DFT results

B2Ir2Sr in Fddd
functional: r2SCAN meta-GGA
electronic density of states N(EF) with SO coupling: 0.17 per eV per atom

AuPtSr3 in Cmmm
functional: r2SCAN meta-GGA
electronic density of states N(EF) with SO coupling: 0.41 per eV per atom

HIrLaP in P4/nmm
functional: r2SCAN meta-GGA
electronic density of states N(EF) with SO coupling: 0.18 per eV per atom
cohesion energy calculated with SO coupling: 5.03 eV atom⁻¹

MoTa in P4/nmm
functional: r2SCAN meta-GGA
electronic density of states N(EF) with SO coupling: 0.63 per eV per atom

CuPt5Y4 in C2/m
functional: r2SCAN meta-GGA
electronic density of states N(EF) with SO coupling: 0.43 per eV per atom
cohesion energy calculated with SO coupling: 5.73 eV atom⁻¹

AlPb3Zr5 in P63/mcm
functional: r2SCAN meta-GGA
electronic density of states N(EF) with SO coupling: 0.63 per eV per atom

Cu2NiS4Sb in I-42m
functional: r2SCAN meta-GGA
electronic density of states N(EF) with SO coupling: 0.31 per eV per atom

Ti6Sn2O in I4/mmm
functional: r2SCAN meta-GGA
electronic density of states N(EF) with SO coupling: 0.70 per eV per atom

NiAuGa in Cmcm
functional: r2SCAN meta-GGA
electronic density of states N(EF) with SO coupling: 0.41 per eV per atom

K4MnSc3Te8 in R-3m
functional: r2SCAN+rVV10
electronic density of states N(EF) with SO coupling: 0.23 per eV per atom

La2PPt6 in C2/m
functional: r2SCAN meta-GGA
electronic density of states N(EF) with SO coupling: 0.35 per eV per atom
cohesion energy calculated with SO coupling: 5.63 eV atom⁻¹

WCrRhIr in Pmmm
functional: r2SCAN meta-GGA
electronic density of states N(EF) with SO coupling: 0.47 per eV per atom
cohesion energy calculated with SO coupling: 5.85 eV atom⁻¹

Fe2TiSn in P4/mmm
functional: r2SCAN meta-GGA
electronic density of states N(EF) with SO coupling: 0.56 per eV per atom

Ni5SbTe2 in I4/mmm
functional: r2SCAN+rVV10
electronic density of states N(EF) with SO coupling: 0.65 per eV per atom

Hf2CuSi4 in Cmcm
functional: r2SCAN meta-GGA
electronic density of states N(EF) with SO coupling: 0.25 per eV per atom
cohesion energy calculated with SO coupling: 5.45 eV atom⁻¹

CdEuMgTl in F-43m
functional: r2SCAN meta-GGA
electronic density of states N(EF) with SO coupling: 0.45 per eV per atom

YScRuPt in F-43m
functional: r2SCAN meta-GGA
electronic density of states N(EF) with SO coupling: 0.34 per eV per atom
cohesion energy calculated with SO coupling: 5.69 eV atom⁻¹

Ca2Rh3Ir3B4 in P2/m
functional: r2SCAN meta-GGA
electronic density of states N(EF) with SO coupling: 0.17 per eV per atom
cohesion energy calculated with SO coupling: 5.98 eV atom⁻¹

Mg2AgAuGa in P21/m
functional: r2SCAN meta-GGA
electronic density of states N(EF) with SO coupling: 0.27 per eV per atom

As4HfNi2Pd2Ti2 in Pm
functional: r2SCAN meta-GGA
electronic density of states N(EF) with SO coupling: 0.13 per eV per atom

P2SiTe3Y6 in C2/m
functional: r2SCAN+rVV10
electronic density of states N(EF) with SO coupling: 0.33 per eV per atom

LaScTe2 in R-3m
functional: r2SCAN+rVV10
electronic density of states N(EF) with SO coupling: 0.67 per eV per atom

MgPrSn in Pnma
functional: r2SCAN meta-GGA
remark: 4f levels left out
electronic density of states N(EF) with SO coupling: 0.40 per eV per atom

IrSbSc in F-43m
functional: r2SCAN meta-GGA
electronic density of states N(EF) with SO coupling: 0.84 per eV per atom